Computed values

## Ge₃S₂Te₃Se, 2D sheet
rSCAN results
remark: doubtful
work function: 5.3 eV

## AlScYN₃ (Pm)
r2SCAN results
hole mass (harmonic mean over directions): 0.659 m_e

## SnCsIBr₂ (P4/mmm), +2% uniaxial strain along [110], other dimensions held
PBEsol results
remark: doubtful: the gap is so narrow that the bands may be inverted
hole mass (harmonic mean over directions): 0.030 m_e

## ZrMgCSe (P3m1)
PET-OMAD-S+D3(BJ) (machine-learned potential) results
energy of formation: 0.0 eV/atom

## Ag₄Hg₂Cl₅Br (P3m1)
PET-OMAD-S (machine-learned potential) results
energy of formation: -0.3 eV/atom

## Al₃GaAs₄ (P3̄m1), -3.6% biaxial strain in the (11-20) plane, other dimensions held
GFN1-xTB (tight binding) results
remark: doubtful: it relaxed to a cell whose proportions differ from the given one's by over 8%
energy relative to the unstrained cell: 27.06 meV/atom
mean in-plane stress, positive in tension: -7.837 GPa

## Ti₃SrBa₂O₉ (Cm)
PBE+U results
remark: doubtful
calculated smallest direct gap: 2.283 eV

## MoNb (Cmmm), -1.5% biaxial strain in the (100) plane
PBE results
calculated band gap: 0.0 eV

## Al₂Ga₂SbAs₃ (R3m)
HSE06@PBE results
calculated smallest direct gap: 1.024 eV

## GeSc₂Se₂Te₂ (Imm2)
PBEsol results
remark: doubtful: the result may have an error that comes from the set-up or the analysis
mean distance from the Sc site to its first shell of neighbours: 2.782 Å

## In₆Se₅S, 2D sheet, -1.2% biaxial strain in its plane
LDA results
energy relative to the unstrained cell: 2.320 meV/atom
mean in-plane stress, positive in tension: -0.946 N/m

## B2 cobalt aluminide (Pm3̄m)
PBE results
volume: 12 Å³/atom